Computed values

Q: What does PBE give for the neutral Li interstitial in ordered AlAs0.5P0.5 [#156] (36-atom cell, from the pure elements)?
A: The E_f is 0.59 eV.

Task: estimate the LDA result for Cd2 F1 N1 [#166].
Answer: electronic DOS in a window of about ±0.2 eV centered on the Fermi energy 0.166 states/eV per atom and ⟨vF⟩ 2.473 10⁵ m/s